Computed values

Compound, Case, Method, Remark, Harmonic wavenumber [cm-1], Harmonic wavenumber with D in place of H [cm-1]
α-cristobalite SiO2(101) with 4.9 single silanols per nm², "band of the O-C stretch of CH3 bonded to O (the 3rd highest in wavenumber of 3 such; one mode per cell) at the reacting site before the step O-Hf(OMe)3* + H2S → O-Hf(OMe)2(SH)* + MeOH (earlier: Hf(OMe)4 monomer binds at O-H and loses OMe as MeOH), 1.6 nm² cell", r2SCAN+rVV10, such values missed their lab check in r2SCAN+rVV10, 1066, 1047
bare Mo(110) surface, "band of the bend of NH bonded to two Mo and N (the lower in wavenumber of 2 such; one mode per cell) at the reacting site after the step N2H4 → NHNH2* + H* (N2H4 dissociates at a bond to H), in-plane cell area of 1.1 nm²", r2SCAN+rVV10, such values missed their lab check in r2SCAN+rVV10; the product may have lower forms, 691, 525